DFT results

* germanium (Ge), Hg on a lattice site, at the measured lattice, charge 0, spin 1, about C3v symmetry, nucleus: Ge with 4 Ge at 2.44 to 2.46 Å, 4.01 Å from the atom with the most spin, mean of 6 alike: PBEsol on HSE06 geometries (remark: the ground state is unsure; probably depends on the cell's size; sensitive to the k-mesh; the isotropic part lacks core polarization) isotropic hyperfine coupling A<sub>iso</sub> of the ⁷³Ge nucleus -1.05 MHz, ⁷³Ge axial hyperfine parameter b (defined by A∥ = a + 2b) -0.78 MHz